DFT results

Formula & Case & Theory & Remark & Breaking N-H bond distance at the TS [Å] & Transition-state imaginary-mode wavenumber with immobile slab atoms, sign dropped [cm-1] & net QTAIM charge on the adsorbate in the transition state [e] & Zero-point energy correction to the forward activation energy [eV] \\
\hline
NH$_3$* → NH$_2$* + H* on Rh(211) precovered with 5.6 Cl/nm² & supercell area of 1.07 nm² & rev-vdW-DF2 & the barrier may be too high, as the path starts above the reactants' lowest state; the layer rearranges into a higher form than its reference, and a lower one may exist & 1.43 & 1183 & -0.02 & -0.23 \\